compound; system; theory; remark; polar exit angle θf of scattered Ar, measured from the normal [deg]; scattering angle of reflected Ar relative to the incident direction [deg]
amorphous SiO2 with 4.1 Si-CH3 per nm²; one impact of a neutral 25 eV Ar atom, incident along the normal, aimed at a point 0.1 Å from the highest Si atom, on a line that passes 1.28 Å from H 1.7 Å above the top and 1.40 Å from C 0.8 Å above the top, slab at 0 K; r2SCAN molecular dynamics; "not checked against measurements; one trajectory, not a mean; a learned potential made the glass"; 37; 143